Simulation summary

PBE run on Co₂AgTi (P6̄m2) finished: avg. Fermi velocity v_F = 3.148 10⁵ m/s, spin polarisation of the electronic states near the Fermi level = -8.39 %, maximum site-projected spin moment = 0.693 μB, directionally averaged bare plasma frequency = 4.301 eV, free-carrier plasma energy in the ab plane = 4.689 eV, intraband plasma energy for polarisation parallel to the c axis = 3.395 eV
HSEsol+SOC run on SbBPAs (R3m) finished: calculated electronic band gap = 0.00 eV
LDA run on Pt2In (P63/mmc), at 20 GPa finished: calculated electronic band gap = 0.00 eV
PET-OMat-S (machine-learned potential) run on HfZrRu3N5 (Imm2) (remark: without LO-TO splitting) finished: top zone-centre optical mode = 601 cm^-1